Task: estimate the r2SCAN result for the (01-12) surface of Ca2YSbO6 (space group R-3) (ending in CaO over CaO, from the bulk band edges).
Answer: conduction band minimum below the vacuum level 0.3 eV

Task: estimate the r2SCAN result for a (2-21)-oriented surface of Na4SnO4 (space group P-1) (terminated by NaO (out of Na4SnO4) over Na3SnO3 (out of Na4SnO4) and Na4SnO4, from the bulk band edges).
Answer: conduction band minimum below the vacuum level 2.3 eV

Task: estimate the r2SCAN result for a (110)-oriented surface of Gd2O3 (space group Ia-3) (terminated by GdO2 over O, from the bulk band edges).
Answer: conduction band minimum below the vacuum level 1.0 eV
Measurements on Gd2O3 (Ia-3) find an electron affinity of 2.5 eV.

Task: estimate the HSE06 result for a (241)-oriented surface of Ca3MgTe4 (space group Cmmm) (terminated by CaMgTe2 (out of Ca3MgTe4) over Ca3MgTe4, from the bulk band edges).
Answer: conduction band minimum below the vacuum level 2.9 eV

Task: estimate the HSE06 result for a (0001)-oriented surface of ordered Ca2Ge0.5Si0.5 (space group R-3m) (terminated by Ca over Si, from the bulk band edges).
Answer: conduction band minimum below the vacuum level 2.1 eV

Task: estimate the r2SCAN result for a (010)-oriented surface of MgGa2S4 (space group C2/c) (terminated by MgS2 over Ga2S2, from the bulk band edges).
Answer: conduction band minimum below the vacuum level 3.5 eV

Task: estimate the HSE06 result for a (001)-oriented surface of SrSe2O5 (space group P-1) (terminated by O over Se, from the bulk band edges).
Answer: conduction band minimum below the vacuum level 2.8 eV

Q: What does r2SCAN give for a (001)-oriented surface of BaAl2O4 (space group P212121) (terminated by Ba2O2 over Al2O3, from the bulk band edges)?
A: The conduction band minimum below the vacuum level is 0.4 eV.

Task: estimate the r2SCAN result for a (22-1)-oriented surface of Ba(O2)3 (space group C2/c) (terminated by O over a half layer of O, 2 O, a half layer of O and BaO, from the bulk band edges).
Answer: conduction band minimum below the vacuum level 4.5 eV

Q: What does HSE06 give for a (20-1)-oriented surface of FeV2Se4 (space group Cm) (terminated by Se over Se and V, from the bulk band edges)?
A: The conduction band minimum below the vacuum level is 4.7 eV.

Q: What does HSE06 give for a (100)-oriented surface of FeIn3Ti2O10 (space group P21) (terminated by O over O and 2 O, from the bulk band edges)?
A: The conduction band minimum below the vacuum level is 3.8 eV.

Task: estimate the r2SCAN result for a (101)-oriented surface of Ti2Pd2InBi (space group I-42d) (terminated by a half layer of Pd over TiBi, Pd and TiIn, from the bulk band edges).
Answer: conduction band minimum below the vacuum level 3.8 eV

Task: estimate the HSE06 result for a (010)-oriented surface of La2MgZnSe5 (space group Cmc21) (terminated by Se over Mg, from the bulk band edges).
Answer: conduction band minimum below the vacuum level 4.1 eV

Task: estimate the HSE06 result for the (01-12) surface of PdZrF6 (space group R-3) (ending in F over 2 F, from the bulk band edges).
Answer: conduction band minimum below the vacuum level 5.2 eV

Task: estimate the r2SCAN result for a (010)-oriented surface of ordered Sr0.5Ca0.5CO3 (space group Pmc21) (terminated by O over C, from the bulk band edges).
Answer: conduction band minimum below the vacuum level 1.6 eV

Task: estimate the r2SCAN+rVV10 result for the (100) surface of Sr3BiP (space group Pnma) (ending in 2 Sr over Bi, from the bulk band edges).
Answer: conduction band minimum below the vacuum level 1.4 eV

Q: What does HSE06 give for a (0001)-oriented surface of Al4Cr2O9 (space group P-3c1) (terminated by Cr over 3 O, from the bulk band edges)?
A: The conduction band minimum below the vacuum level is 0.1 eV.

Task: estimate the r2SCAN result for a (331)-oriented surface of FeN (space group F-43m) (terminated by N over Fe, from the bulk band edges).
Answer: conduction band minimum below the vacuum level 5.0 eV

Task: estimate the r2SCAN result for a (010)-oriented surface of SrPO3F (space group P21/c) (terminated by O over O, from the bulk band edges).
Answer: conduction band minimum below the vacuum level 1.4 eV

Task: estimate the r2SCAN+rVV10 result for the (001) surface of Cu2CdGeTeSe3 (space group Cm) (ending in half a plane of Cu over 2 Se, from the bulk band edges).
Answer: conduction band minimum below the vacuum level 4.8 eV

Q: What does r2SCAN give for a (100)-oriented surface of Sr2CuGaO3S (space group P4/nmm) (terminated by Sr2CuGaO3S over Sr2CuGaO3S, from the bulk band edges)?
A: The conduction band minimum below the vacuum level is 2.2 eV.

Task: estimate the r2SCAN result for a (10-11)-oriented surface of Er(OH)3 (space group P63/m) (terminated by a half layer of H over O, a half layer of H and O, from the bulk band edges) (remark: 4f levels left out).
Answer: conduction band minimum below the vacuum level 0.9 eV

Q: What does r2SCAN give for the (10-2) surface of BiTa3O9 (space group P21/m) (ending in 2 O over 2 O and O, from the bulk band edges)?
A: The conduction band minimum below the vacuum level is 4.0 eV.

Q: What does r2SCAN+rVV10 give for a (10-1)-oriented surface of As5Te7I (space group Cm) (terminated by Te over Te and Te, from the bulk band edges)?
A: The conduction band minimum below the vacuum level is 4.5 eV.